Relaxed structures from a DFT study of Ru substituting for Cu at the Σ5 (310)[001] symmetric tilt grain boundary in fcc Cu; one Ru atom per 0.20 nm² of boundary, pulled along its normal at 0 K with the lateral lattice held, 40-site bicrystal 3.6 Å across at its narrowest with boundaries 12 Å apart

They can include metastable forms, forms that only their symmetry keeps from distorting, and reference structures, such as a clean host or a free molecule. Many lattices were held, and may come from another functional. Learned potentials proposed many of the starting structures, and made any amorphous part.

A periodic cell (38 Cu and 2 Ru atoms, net moment 2.9 μB), relaxed in r2SCAN with the lattice held, which leaves a tensile stress of 1.7 GPa along z:
40
Lattice="3.5828 0 0 0 5.6649 0 0 0 23.3143" pbc="T T T"
Cu 0.893 0.947 0.008
Ru 2.684 4.709 0.006
Cu 0.895 3.132 1.166
Cu 2.686 1.405 1.576
Cu 0.895 5.377 2.099
Cu 2.686 3.709 2.709
Cu 0.895 1.961 3.313
Cu 2.687 0.281 3.847
Cu 0.896 4.254 4.404
Cu 2.687 2.551 4.99
Cu 0.896 0.846 5.562
Cu 2.687 4.817 6.11
Cu 0.896 3.112 6.682
Cu 2.688 1.409 7.267
Cu 0.896 5.382 7.825
Cu 2.687 3.703 8.359
Cu 0.896 1.955 8.962
Cu 2.687 0.287 9.573
Cu 0.895 4.259 10.097
Cu 2.688 2.533 10.506
Ru 0.895 0.958 11.663
Cu 2.686 4.719 11.666
Cu 2.685 2.533 12.823
Cu 0.893 4.26 13.234
Cu 2.684 0.289 13.757
Cu 0.892 1.957 14.367
Cu 2.683 3.705 14.971
Cu 0.891 5.385 15.504
Cu 2.683 1.412 16.062
Cu 0.891 3.115 16.647
Cu 2.682 4.82 17.22
Cu 0.891 0.849 17.767
Cu 2.682 2.554 18.339
Cu 0.891 4.258 18.924
Cu 2.682 0.284 19.483
Cu 0.891 1.964 20.016
Cu 2.682 3.712 20.619
Cu 0.891 5.38 21.23
Cu 2.683 1.408 21.754
Cu 0.891 3.134 22.163

A periodic cell (38 Cu and 2 Ru atoms, net moment 3.2 μB), relaxed in r2SCAN with the lattice held, which leaves a tensile stress of 7.0 GPa along z:
40
Lattice="3.5828 0 0 0 5.6649 0 0 0 24.0137" pbc="T T T"
Cu 0.894 0.889 0.008
Ru 2.686 4.661 0.008
Cu 0.894 3.079 1.19
Cu 2.685 1.349 1.641
Cu 0.894 5.334 2.165
Cu 2.685 3.67 2.791
Cu 0.894 1.938 3.41
Cu 2.685 0.254 3.968
Cu 0.893 4.236 4.544
Cu 2.685 2.542 5.137
Cu 0.893 0.843 5.722
Cu 2.685 4.817 6.3
Cu 0.893 3.119 6.885
Cu 2.685 1.425 7.478
Cu 0.894 5.407 8.056
Cu 2.685 3.723 8.613
Cu 0.894 1.991 9.231
Cu 2.686 0.327 9.857
Cu 0.894 4.313 10.383
Cu 2.685 2.582 10.832
Ru 0.894 1.001 12.014
Cu 2.686 4.773 12.015
Cu 2.686 2.582 13.197
Cu 0.895 4.313 13.648
Cu 2.686 0.328 14.172
Cu 0.894 1.991 14.797
Cu 2.686 3.724 15.416
Cu 0.895 5.408 15.974
Cu 2.686 1.425 16.55
Cu 0.894 3.12 17.144
Cu 2.686 4.819 17.73
Cu 0.894 0.844 18.307
Cu 2.686 2.542 18.891
Cu 0.894 4.237 19.486
Cu 2.686 0.255 20.062
Cu 0.894 1.939 20.62
Cu 2.685 3.671 21.238
Cu 0.893 5.335 21.863
Cu 2.685 1.349 22.389
Cu 0.894 3.08 22.839

A periodic cell (38 Cu and 2 Ru atoms, net moment 3.5 μB), relaxed in r2SCAN with the lattice held, which leaves a tensile stress of 11.2 GPa along z:
40
Lattice="3.5828 0 0 0 5.6649 0 0 0 24.7131" pbc="T T T"
Cu 0.895 0.863 0.007
Ru 2.686 4.645 0.005
Cu 0.896 3.054 1.214
Cu 2.688 1.318 1.706
Cu 0.896 5.314 2.231
Cu 2.688 3.649 2.873
Cu 0.896 1.929 3.505
Cu 2.687 0.242 4.084
Cu 0.896 4.229 4.68
Cu 2.688 2.54 5.284
Cu 0.896 0.847 5.884
Cu 2.688 4.825 6.484
Cu 0.896 3.132 7.084
Cu 2.688 1.442 7.687
Cu 0.896 5.431 8.284
Cu 2.688 3.744 8.863
Cu 0.897 2.025 9.494
Cu 2.689 0.36 10.138
Cu 0.897 4.356 10.664
Cu 2.689 2.62 11.153
Ru 0.897 1.03 12.359
Cu 2.689 4.812 12.363
Cu 2.689 2.619 13.57
Cu 0.897 4.355 14.06
Cu 2.689 0.36 14.587
Cu 0.898 2.025 15.23
Cu 2.689 3.746 15.86
Cu 0.898 5.431 16.441
Cu 2.69 1.443 17.036
Cu 0.898 3.131 17.638
Cu 2.689 4.825 18.239
Cu 0.898 0.847 18.841
Cu 2.689 2.541 19.442
Cu 0.897 4.23 20.043
Cu 2.689 0.241 20.64
Cu 0.897 1.928 21.22
Cu 2.688 3.648 21.85
Cu 0.896 5.313 22.495
Cu 2.687 1.318 23.021
Cu 0.895 3.054 23.51

A periodic cell (38 Cu and 2 Ru atoms, net moment 3.7 μB), relaxed in r2SCAN with the lattice held, which leaves a tensile stress of 14.7 GPa along z:
40
Lattice="3.5828 0 0 0 5.6649 0 0 0 25.4126" pbc="T T T"
Cu 0.897 0.851 0.003
Ru 2.689 4.637 0
Cu 0.896 3.042 1.238
Cu 2.687 1.302 1.763
Cu 0.895 5.302 2.291
Cu 2.687 3.633 2.959
Cu 0.895 1.923 3.6
Cu 2.686 0.235 4.197
Cu 0.895 4.226 4.815
Cu 2.686 2.54 5.432
Cu 0.895 0.849 6.046
Cu 2.687 4.83 6.668
Cu 0.896 3.139 7.282
Cu 2.688 1.452 7.9
Cu 0.897 5.443 8.517
Cu 2.689 3.755 9.113
Cu 0.898 2.044 9.754
Cu 2.69 0.374 10.423
Cu 0.899 4.374 10.95
Cu 2.69 2.635 11.474
Ru 0.899 1.038 12.708
Cu 2.69 4.823 12.709
Cu 2.691 2.633 13.944
Cu 0.9 4.373 14.468
Cu 2.691 0.372 14.995
Cu 0.9 2.041 15.663
Cu 2.691 3.752 16.305
Cu 0.9 5.439 16.901
Cu 2.692 1.448 17.518
Cu 0.9 3.135 18.135
Cu 2.692 4.826 18.749
Cu 0.9 0.844 19.371
Cu 2.692 2.535 19.986
Cu 0.9 4.221 20.603
Cu 2.692 0.231 21.221
Cu 0.9 1.918 21.817
Cu 2.691 3.629 22.458
Cu 0.899 5.299 23.128
Cu 2.69 1.299 23.655
Cu 0.899 3.039 24.179

A periodic cell (38 Cu and 2 Ru atoms, net moment 3.9 μB), relaxed in r2SCAN with the lattice held, which leaves a tensile stress of 17.5 GPa along z:
40
Lattice="3.5828 0 0 0 5.6649 0 0 0 26.112" pbc="T T T"
Cu 0.901 0.86 0.001
Ru 2.692 4.647 0.003
Cu 0.905 3.047 1.263
Cu 2.696 1.301 1.82
Cu 0.906 5.303 2.352
Cu 2.698 3.627 3.047
Cu 0.907 1.921 3.694
Cu 2.699 0.233 4.308
Cu 0.908 4.222 4.948
Cu 2.7 2.534 5.578
Cu 0.909 0.844 6.208
Cu 2.7 4.826 6.85
Cu 0.909 3.134 7.481
Cu 2.7 1.448 8.11
Cu 0.909 5.437 8.751
Cu 2.7 3.747 9.366
Cu 0.907 2.044 10.011
Cu 2.698 0.366 10.703
Cu 0.906 4.367 11.24
Cu 2.697 2.618 11.797
Ru 0.901 1.023 13.077
Cu 2.693 4.811 13.056
Cu 2.69 2.628 14.322
Cu 0.899 4.372 14.877
Cu 2.688 0.369 15.409
Cu 0.896 2.046 16.103
Cu 2.687 3.751 16.752
Cu 0.895 5.439 17.364
Cu 2.685 1.449 18.004
Cu 0.894 3.136 18.634
Cu 2.685 4.827 19.265
Cu 0.893 0.845 19.907
Cu 2.685 2.536 20.536
Cu 0.894 4.223 21.166
Cu 2.685 0.233 21.807
Cu 0.895 1.922 22.421
Cu 2.687 3.627 23.067
Cu 0.896 5.304 23.762
Cu 2.689 1.302 24.294
Cu 0.898 3.048 24.851

A periodic cell (38 Cu and 2 Ru atoms, net moment 4.2 μB), relaxed in r2SCAN with the lattice held, which leaves a tensile stress of 18.5 GPa along z:
40
Lattice="3.5828 0 0 0 5.6649 0 0 0 26.8114" pbc="T T T"
Ru 2.687 4.552 0.396
Cu 0.896 2.882 1.345
Cu 2.688 1.178 1.904
Cu 0.897 5.189 2.452
Cu 2.688 3.501 3.151
Cu 0.898 1.798 3.817
Cu 2.69 0.108 4.441
Cu 0.899 4.096 5.083
Cu 2.691 2.409 5.722
Cu 0.901 0.717 6.352
Cu 2.693 4.697 7.007
Cu 0.903 3.012 7.641
Cu 2.696 1.325 8.276
Cu 0.905 5.306 8.925
Cu 2.698 3.614 9.575
Cu 0.907 1.933 10.184
Cu 2.699 0.233 10.815
Cu 0.908 4.205 11.453
Cu 2.7 2.438 12.151
Cu 2.7 4.895 13.299
Ru 0.909 1.119 13.8
Cu 2.699 2.789 14.749
Cu 0.907 4.493 15.308
Cu 2.698 0.482 15.858
Cu 0.906 2.17 16.555
Cu 2.696 3.873 17.226
Cu 0.904 5.562 17.848
Cu 2.694 1.576 18.492
Cu 0.902 3.262 19.133
Cu 2.692 4.954 19.765
Cu 0.899 0.973 20.418
Cu 2.69 2.658 21.054
Cu 0.897 4.346 21.69
Cu 2.688 0.366 22.34
Cu 0.896 2.058 22.994
Cu 2.687 3.739 23.597
Cu 0.895 5.437 24.228
Cu 2.686 1.465 24.871
Cu 0.894 3.233 25.561
Cu 0.895 0.775 26.711

A periodic cell (38 Cu and 2 Ru atoms, net moment 4.2 μB), relaxed in r2SCAN with the lattice held, which leaves a tensile stress of 15.1 GPa along z:
40
Lattice="3.5828 0 0 0 5.6649 0 0 0 27.5109" pbc="T T T"
Cu 0.916 5.541 0.425
Ru 2.706 3.726 0.664
Cu 0.917 2.087 1.64
Cu 2.709 0.376 2.185
Cu 0.918 4.361 2.758
Cu 2.71 2.685 3.406
Cu 0.919 0.984 4.045
Cu 2.711 4.967 4.653
Cu 0.92 3.291 5.267
Cu 2.712 1.608 5.885
Cu 0.92 5.581 6.511
Cu 2.712 3.898 7.134
Cu 0.921 2.219 7.745
Cu 2.712 0.543 8.355
Cu 0.92 4.51 8.99
Cu 2.711 2.804 9.632
Cu 0.92 1.123 10.249
Cu 2.71 5.118 10.755
Cu 0.918 3.369 11.384
Cu 2.708 1.749 12.226
Cu 2.679 0.12 14.171
Ru 0.89 1.937 14.412
Cu 2.678 3.576 15.388
Cu 0.886 5.287 15.931
Cu 2.677 1.302 16.506
Cu 0.885 2.979 17.154
Cu 2.675 4.68 17.792
Cu 0.884 0.697 18.4
Cu 2.675 2.374 19.015
Cu 0.883 4.057 19.634
Cu 2.675 0.085 20.259
Cu 0.884 1.767 20.882
Cu 2.675 3.447 21.493
Cu 0.884 5.123 22.103
Cu 2.676 1.156 22.738
Cu 0.886 2.863 23.38
Cu 2.677 4.544 23.998
Cu 0.887 0.55 24.502
Cu 2.679 2.299 25.13
Cu 0.891 3.918 25.982

A periodic cell (38 Cu and 2 Ru atoms, net moment 4.3 μB), relaxed in r2SCAN with the lattice held, which leaves a tensile stress of 19.2 GPa along z:
40
Lattice="3.5828 0 0 0 5.6649 0 0 0 27.1611" pbc="T T T"
Ru 2.697 4.545 0.46
Cu 0.909 2.862 1.375
Cu 2.702 1.162 1.948
Cu 0.912 5.17 2.507
Cu 2.705 3.478 3.207
Cu 0.914 1.776 3.878
Cu 2.707 0.084 4.509
Cu 0.916 4.067 5.158
Cu 2.707 2.38 5.803
Cu 0.916 0.686 6.437
Cu 2.708 4.664 7.095
Cu 0.916 2.978 7.736
Cu 2.706 1.287 8.378
Cu 0.915 5.264 9.032
Cu 2.706 3.569 9.692
Cu 0.914 1.889 10.296
Cu 2.706 0.185 10.924
Cu 0.912 4.147 11.581
Cu 2.7 2.376 12.33
Cu 2.69 4.905 13.46
Ru 0.894 1.127 14.039
Cu 2.682 2.808 14.958
Cu 0.888 4.508 15.53
Cu 2.678 0.499 16.087
Cu 0.885 2.192 16.788
Cu 2.674 3.893 17.46
Cu 0.881 5.586 18.09
Cu 2.672 1.602 18.74
Cu 0.88 3.29 19.384
Cu 2.67 4.982 20.018
Cu 0.879 1.004 20.678
Cu 2.67 2.691 21.317
Cu 0.879 4.382 21.96
Cu 2.672 0.406 22.615
Cu 0.881 2.101 23.275
Cu 2.673 3.781 23.879
Cu 0.884 5.484 24.506
Cu 2.678 1.523 25.163
Cu 0.891 3.292 25.913
Cu 0.901 0.766 27.042

A periodic cell (38 Cu and 2 Ru atoms, net moment 4.2 μB), relaxed in r2SCAN with the lattice held, which leaves a tensile stress of 19.4 GPa along z:
40
Lattice="3.5828 0 0 0 5.6649 0 0 0 27.336" pbc="T T T"
Ru 2.697 4.508 0.511
Cu 0.909 2.816 1.396
Cu 2.702 1.119 1.975
Cu 0.911 5.124 2.549
Cu 2.704 3.431 3.242
Cu 0.914 1.73 3.912
Cu 2.706 0.04 4.548
Cu 0.915 4.022 5.197
Cu 2.707 2.336 5.842
Cu 0.916 0.642 6.479
Cu 2.707 4.619 7.139
Cu 0.915 2.932 7.781
Cu 2.706 1.242 8.426
Cu 0.915 5.217 9.079
Cu 2.705 3.522 9.746
Cu 0.914 1.842 10.347
Cu 2.704 0.137 10.967
Cu 0.911 4.094 11.638
Cu 2.697 2.318 12.425
Cu 2.687 4.953 13.537
Ru 0.891 1.168 14.179
Cu 2.678 2.858 15.065
Cu 0.885 4.555 15.644
Cu 2.676 0.55 16.218
Cu 0.883 2.243 16.911
Cu 2.672 3.943 17.581
Cu 0.881 5.634 18.218
Cu 2.67 1.651 18.865
Cu 0.878 3.338 19.511
Cu 2.671 5.03 20.149
Cu 0.878 1.053 20.808
Cu 2.67 2.739 21.451
Cu 0.88 4.429 22.095
Cu 2.671 0.455 22.748
Cu 0.881 2.15 23.416
Cu 2.672 3.83 24.017
Cu 0.881 5.534 24.636
Cu 2.676 1.578 25.309
Cu 0.891 3.354 26.094
Cu 0.902 0.721 27.205

A periodic cell (38 Cu and 2 Ru atoms), relaxed in PBEsol with the lattice held, which leaves a tensile stress of 2.1 GPa along z:
40
Lattice="3.5692 0 0 0 5.6434 0 0 0 23.2259" pbc="T T T"
Cu 0.894 0.925 -0.001
Ru 2.678 4.683 -0.001
Cu 0.894 3.115 1.149
Cu 2.679 1.393 1.548
Cu 0.895 5.349 2.079
Cu 2.679 3.69 2.679
Cu 0.895 1.947 3.288
Cu 2.679 0.277 3.82
Cu 0.895 4.233 4.376
Cu 2.679 2.539 4.959
Cu 0.895 0.84 5.534
Cu 2.679 4.797 6.078
Cu 0.895 3.098 6.653
Cu 2.679 1.404 7.235
Cu 0.894 5.36 7.792
Cu 2.679 3.69 8.323
Cu 0.894 1.946 8.933
Cu 2.679 0.287 9.531
Cu 0.894 4.244 10.063
Cu 2.679 2.522 10.463
Ru 0.895 0.954 11.613
Cu 2.679 4.712 11.612
Cu 2.679 2.523 12.761
Cu 0.895 4.245 13.161
Cu 2.679 0.288 13.692
Cu 0.894 1.947 14.291
Cu 2.679 3.69 14.901
Cu 0.895 5.36 15.433
Cu 2.679 1.404 15.989
Cu 0.894 3.098 16.571
Cu 2.679 4.797 17.147
Cu 0.895 0.84 17.69
Cu 2.679 2.539 18.265
Cu 0.894 4.233 18.848
Cu 2.679 0.277 19.404
Cu 0.894 1.947 19.936
Cu 2.679 3.69 20.546
Cu 0.894 5.349 21.145
Cu 2.679 1.392 21.676
Cu 0.894 3.115 22.076

A periodic cell (38 Cu and 2 Ru atoms), relaxed in PBEsol with the lattice held, which leaves a tensile stress of 7.7 GPa along z:
40
Lattice="3.5692 0 0 0 5.6434 0 0 0 23.9227" pbc="T T T"
Cu 0.887 0.879 -0.001
Ru 2.672 4.642 0.003
Cu 0.886 3.071 1.172
Cu 2.671 1.341 1.607
Cu 0.887 5.311 2.137
Cu 2.671 3.653 2.758
Cu 0.886 1.926 3.382
Cu 2.671 0.252 3.936
Cu 0.886 4.218 4.512
Cu 2.671 2.53 5.107
Cu 0.886 0.839 5.696
Cu 2.671 4.8 6.266
Cu 0.886 3.108 6.854
Cu 2.671 1.421 7.45
Cu 0.886 5.386 8.026
Cu 2.67 3.713 8.58
Cu 0.886 1.986 9.203
Cu 2.671 0.328 9.824
Cu 0.886 4.297 10.355
Cu 2.671 2.567 10.79
Ru 0.886 0.999 11.964
Cu 2.671 4.761 11.961
Cu 2.671 2.569 13.134
Cu 0.886 4.299 13.569
Cu 2.671 0.329 14.098
Cu 0.886 1.987 14.72
Cu 2.671 3.714 15.344
Cu 0.886 5.388 15.897
Cu 2.671 1.422 16.473
Cu 0.886 3.11 17.068
Cu 2.671 4.802 17.657
Cu 0.886 0.84 18.228
Cu 2.671 2.532 18.816
Cu 0.886 4.219 19.411
Cu 2.671 0.254 19.988
Cu 0.886 1.928 20.541
Cu 2.671 3.654 21.164
Cu 0.887 5.313 21.785
Cu 2.671 1.343 22.316
Cu 0.886 3.073 22.751

A periodic cell (38 Cu and 2 Ru atoms), relaxed in PBEsol with the lattice held, which leaves a tensile stress of 12.3 GPa along z:
40
Lattice="3.5692 0 0 0 5.6434 0 0 0 24.6194" pbc="T T T"
Cu 0.886 0.849 0.002
Ru 2.671 4.615 0.001
Cu 0.885 3.045 1.197
Cu 2.67 1.307 1.666
Cu 0.885 5.285 2.194
Cu 2.67 3.626 2.841
Cu 0.885 1.91 3.475
Cu 2.669 0.233 4.051
Cu 0.885 4.204 4.649
Cu 2.669 2.522 5.255
Cu 0.885 0.834 5.858
Cu 2.669 4.798 6.456
Cu 0.885 3.111 7.058
Cu 2.669 1.428 7.664
Cu 0.885 5.399 8.262
Cu 2.669 3.722 8.838
Cu 0.885 2.006 9.473
Cu 2.669 0.348 10.119
Cu 0.885 4.326 10.647
Cu 2.669 2.589 11.116
Ru 0.885 1.018 12.308
Cu 2.67 4.784 12.312
Cu 2.67 2.588 13.506
Cu 0.885 4.326 13.976
Cu 2.67 0.348 14.504
Cu 0.885 2.008 15.151
Cu 2.67 3.723 15.785
Cu 0.886 5.4 16.361
Cu 2.67 1.429 16.959
Cu 0.885 3.112 17.565
Cu 2.67 4.799 18.167
Cu 0.886 0.835 18.765
Cu 2.671 2.523 19.368
Cu 0.886 4.205 19.974
Cu 2.67 0.234 20.572
Cu 0.886 1.911 21.148
Cu 2.67 3.627 21.782
Cu 0.886 5.285 22.428
Cu 2.67 1.308 22.957
Cu 0.886 3.045 23.426

A periodic cell (38 Cu and 2 Ru atoms, net moment 0.1 μB), relaxed in PBEsol with the lattice held, which leaves a tensile stress of 16.0 GPa along z:
40
Lattice="3.5692 0 0 0 5.6434 0 0 0 25.3162" pbc="T T T"
Cu 0.883 0.835 -0.002
Ru 2.668 4.603 0
Cu 0.884 3.032 1.217
Cu 2.669 1.289 1.72
Cu 0.884 5.271 2.244
Cu 2.669 3.609 2.92
Cu 0.884 1.9 3.565
Cu 2.669 0.221 4.16
Cu 0.884 4.195 4.781
Cu 2.669 2.515 5.399
Cu 0.884 0.83 6.016
Cu 2.669 4.796 6.639
Cu 0.885 3.111 7.257
Cu 2.669 1.43 7.874
Cu 0.885 5.404 8.496
Cu 2.669 3.725 9.091
Cu 0.884 2.017 9.736
Cu 2.669 0.355 10.412
Cu 0.884 4.337 10.937
Cu 2.669 2.594 11.438
Ru 0.884 1.022 12.651
Cu 2.669 4.79 12.658
Cu 2.669 2.591 13.874
Cu 0.885 4.336 14.377
Cu 2.669 0.354 14.903
Cu 0.885 2.017 15.579
Cu 2.669 3.725 16.222
Cu 0.884 5.405 16.818
Cu 2.669 1.431 17.44
Cu 0.885 3.111 18.058
Cu 2.669 4.796 18.674
Cu 0.885 0.83 19.298
Cu 2.669 2.515 19.915
Cu 0.884 4.196 20.533
Cu 2.669 0.221 21.154
Cu 0.884 1.901 21.749
Cu 2.669 3.609 22.394
Cu 0.884 5.271 23.069
Cu 2.668 1.29 23.594
Cu 0.884 3.033 24.097

A periodic cell (38 Cu and 2 Ru atoms, net moment 1.2 μB), relaxed in PBEsol with the lattice held, which leaves a tensile stress of 18.8 GPa along z:
40
Lattice="3.5692 0 0 0 5.6434 0 0 0 26.013" pbc="T T T"
Cu 0.886 3.049 1.238
Cu 2.671 1.299 1.772
Cu 0.887 5.282 2.294
Cu 2.671 3.613 3.002
Cu 0.887 1.908 3.655
Cu 2.671 0.225 4.268
Cu 0.887 4.198 4.916
Cu 2.672 2.517 5.546
Cu 0.887 0.831 6.177
Cu 2.672 4.797 6.824
Cu 0.887 3.11 7.454
Cu 2.672 1.429 8.084
Cu 0.887 5.401 8.732
Cu 2.672 3.719 9.345
Cu 0.887 2.014 9.999
Cu 2.672 0.346 10.706
Cu 0.887 4.33 11.228
Cu 2.672 2.58 11.761
Ru 0.887 1.011 12.997
Cu 2.672 4.778 13.004
Cu 2.672 2.577 14.244
Cu 0.887 4.327 14.778
Cu 2.672 0.345 15.301
Cu 0.887 2.015 16.009
Cu 2.671 3.72 16.661
Cu 0.887 5.402 17.274
Cu 2.672 1.429 17.922
Cu 0.888 3.11 18.552
Cu 2.672 4.796 19.183
Cu 0.888 0.831 19.83
Cu 2.672 2.518 20.46
Cu 0.887 4.199 21.091
Cu 2.672 0.226 21.738
Cu 0.888 1.908 22.352
Cu 2.672 3.613 23.004
Cu 0.887 5.282 23.712
Cu 2.672 1.299 24.235
Cu 0.887 3.048 24.768
Cu 0.887 0.85 26.01
Ru 2.671 4.618 26.007

A periodic cell (38 Cu and 2 Ru atoms, net moment 1.9 μB), relaxed in PBEsol with the lattice held, which leaves a tensile stress of 21.0 GPa along z:
40
Lattice="3.5692 0 0 0 5.6434 0 0 0 26.7098" pbc="T T T"
Ru 2.674 4.651 0.005
Cu 0.888 3.083 1.259
Cu 2.673 1.328 1.82
Cu 0.888 5.31 2.343
Cu 2.673 3.632 3.083
Cu 0.887 1.925 3.742
Cu 2.672 0.239 4.375
Cu 0.887 4.204 5.047
Cu 2.672 2.52 5.69
Cu 0.888 0.829 6.334
Cu 2.672 4.791 7.003
Cu 0.887 3.101 7.65
Cu 2.672 1.415 8.289
Cu 0.887 5.38 8.965
Cu 2.672 3.692 9.597
Cu 0.887 1.987 10.255
Cu 2.672 0.308 10.997
Cu 0.887 4.288 11.519
Cu 2.672 2.533 12.083
Cu 2.672 4.737 13.346
Ru 0.887 0.97 13.351
Cu 2.672 2.537 14.613
Cu 0.887 4.292 15.175
Cu 2.672 0.311 15.697
Cu 0.887 1.99 16.439
Cu 2.672 3.696 17.097
Cu 0.887 5.383 17.729
Cu 2.671 1.417 18.404
Cu 0.887 3.103 19.044
Cu 2.672 4.794 19.69
Cu 0.887 0.833 20.359
Cu 2.673 2.523 21.005
Cu 0.887 4.208 21.646
Cu 2.671 0.242 22.319
Cu 0.888 1.93 22.952
Cu 2.673 3.635 23.61
Cu 0.888 5.315 24.348
Cu 2.673 1.334 24.874
Cu 0.889 3.09 25.44
Cu 0.889 0.885 26.7

A periodic cell (38 Cu and 2 Ru atoms, net moment 2 μB), relaxed in PBEsol with the lattice held, which leaves a tensile stress of 21.8 GPa along z:
40
Lattice="3.5692 0 0 0 5.6434 0 0 0 27.0581" pbc="T T T"
Cu 0.889 3.12 1.267
Cu 2.673 1.362 1.847
Cu 0.889 5.34 2.37
Cu 2.673 3.654 3.129
Cu 0.888 1.946 3.788
Cu 2.672 0.254 4.432
Cu 0.888 4.215 5.121
Cu 2.672 2.525 5.765
Cu 0.888 0.833 6.42
Cu 2.674 4.79 7.096
Cu 0.889 3.097 7.752
Cu 2.672 1.407 8.4
Cu 0.888 5.368 9.086
Cu 2.672 3.676 9.73
Cu 0.888 1.969 10.388
Cu 2.673 0.283 11.145
Cu 0.889 4.263 11.671
Cu 2.673 2.504 12.249
Ru 0.889 0.943 13.528
Cu 2.674 4.708 13.523
Cu 2.673 2.507 14.799
Cu 0.889 4.264 15.376
Cu 2.673 0.284 15.899
Cu 0.889 1.971 16.658
Cu 2.672 3.679 17.318
Cu 0.888 5.37 17.961
Cu 2.673 1.408 18.648
Cu 0.888 3.098 19.294
Cu 2.673 4.791 19.949
Cu 0.888 0.833 20.627
Cu 2.673 2.525 21.281
Cu 0.889 4.215 21.926
Cu 2.673 0.254 22.613
Cu 0.889 1.946 23.257
Cu 2.673 3.654 23.918
Cu 0.888 5.338 24.679
Cu 2.673 1.358 25.198
Cu 0.888 3.115 25.775
Ru 2.672 4.682 27.044
Cu 0.888 0.917 27.053

A periodic cell (38 Cu and 2 Ru atoms, net moment 2.1 μB), relaxed in PBEsol with the lattice held, which leaves a tensile stress of 22.2 GPa along z:
40
Lattice="3.5692 0 0 0 5.6434 0 0 0 27.2323" pbc="T T T"
Cu 0.888 0.93 0
Cu 0.889 3.134 1.279
Cu 2.673 1.373 1.863
Cu 0.888 5.351 2.387
Cu 2.673 3.663 3.153
Cu 0.888 1.954 3.815
Cu 2.673 0.26 4.464
Cu 0.888 4.218 5.157
Cu 2.673 2.528 5.806
Cu 0.888 0.833 6.464
Cu 2.673 4.789 7.146
Cu 0.888 3.095 7.806
Cu 2.672 1.403 8.454
Cu 0.889 5.361 9.149
Cu 2.673 3.668 9.797
Cu 0.889 1.959 10.46
Cu 2.674 0.27 11.226
Cu 0.889 4.25 11.749
Cu 2.674 2.49 12.332
Ru 0.889 0.927 13.608
Cu 2.674 4.689 13.615
Cu 2.673 2.485 14.893
Cu 0.889 4.246 15.48
Cu 2.674 0.266 16.001
Cu 0.889 1.956 16.77
Cu 2.674 3.664 17.432
Cu 0.889 5.358 18.079
Cu 2.673 1.4 18.774
Cu 0.888 3.092 19.424
Cu 2.673 4.787 20.083
Cu 0.888 0.83 20.765
Cu 2.673 2.524 21.421
Cu 0.889 4.215 22.07
Cu 2.673 0.257 22.765
Cu 0.889 1.951 23.414
Cu 2.672 3.66 24.076
Cu 0.887 5.349 24.847
Cu 2.673 1.37 25.365
Cu 0.889 3.13 25.95
Ru 2.673 4.694 27.226

A periodic cell (38 Cu and 2 Ru atoms, net moment 0.4 μB), relaxed in RPBE with the lattice held, which leaves a tensile stress of 2.0 GPa along z:
40
Lattice="3.6801 0 0 0 5.8187 0 0 0 23.9472" pbc="T T T"
Cu 0.919 0.94 0.002
Ru 2.759 4.831 0.003
Cu 0.919 3.214 1.183
Cu 2.759 1.428 1.595
Cu 0.919 5.51 2.141
Cu 2.759 3.801 2.758
Cu 0.919 2.004 3.387
Cu 2.758 0.281 3.94
Cu 0.918 4.362 4.513
Cu 2.758 2.616 5.114
Cu 0.918 0.866 5.707
Cu 2.758 4.944 6.271
Cu 0.918 3.193 6.864
Cu 2.758 1.447 7.465
Cu 0.918 5.529 8.038
Cu 2.758 3.805 8.591
Cu 0.918 2.008 9.22
Cu 2.758 0.299 9.837
Cu 0.918 4.381 10.384
Cu 2.758 2.595 10.795
Ru 0.918 0.977 11.975
Cu 2.758 4.869 11.976
Cu 2.758 2.593 13.156
Cu 0.918 4.38 13.568
Cu 2.758 0.298 14.115
Cu 0.918 2.007 14.732
Cu 2.758 3.804 15.361
Cu 0.918 5.527 15.914
Cu 2.758 1.446 16.487
Cu 0.918 3.192 17.088
Cu 2.758 4.943 17.68
Cu 0.918 0.865 18.245
Cu 2.758 2.615 18.838
Cu 0.918 4.361 19.439
Cu 2.758 0.28 20.012
Cu 0.918 2.004 20.565
Cu 2.759 3.801 21.194
Cu 0.919 5.51 21.811
Cu 2.759 1.428 22.357
Cu 0.919 3.214 22.769

A periodic cell (38 Cu and 2 Ru atoms, net moment 1.8 μB), relaxed in RPBE with the lattice held, which leaves a tensile stress of 6.0 GPa along z:
40
Lattice="3.6801 0 0 0 5.8187 0 0 0 24.6656" pbc="T T T"
Cu 0.916 0.895 0.002
Ru 2.756 4.789 0.002
Cu 0.916 3.172 1.207
Cu 2.756 1.379 1.657
Cu 0.916 5.473 2.201
Cu 2.756 3.764 2.844
Cu 0.916 1.984 3.484
Cu 2.756 0.256 4.06
Cu 0.915 4.348 4.654
Cu 2.756 2.608 5.267
Cu 0.916 0.865 5.872
Cu 2.756 4.946 6.466
Cu 0.916 3.203 7.071
Cu 2.756 1.463 7.684
Cu 0.916 5.555 8.278
Cu 2.756 3.826 8.854
Cu 0.916 2.046 9.494
Cu 2.756 0.338 10.135
Cu 0.916 4.432 10.68
Cu 2.756 2.639 11.131
Ru 0.916 1.025 12.338
Cu 2.756 4.918 12.335
Cu 2.756 2.642 13.54
Cu 0.916 4.434 13.99
Cu 2.756 0.34 14.534
Cu 0.916 2.048 15.176
Cu 2.756 3.828 15.817
Cu 0.916 5.556 16.393
Cu 2.756 1.465 16.986
Cu 0.916 3.204 17.6
Cu 2.756 4.948 18.205
Cu 0.916 0.866 18.798
Cu 2.756 2.609 19.403
Cu 0.916 4.349 20.017
Cu 2.756 0.257 20.61
Cu 0.916 1.986 21.186
Cu 2.756 3.766 21.827
Cu 0.916 5.474 22.469
Cu 2.756 1.38 23.013
Cu 0.916 3.173 23.463
